Calculated properties

1. Σ11 (113)/[1-10] symmetrical tilt grain boundary in fcc iridium: DFT (r2SCAN) (remark: this method missed its lab check) grain boundary energy 0.605 J/m2, area-normalised excess volume 0.13 Å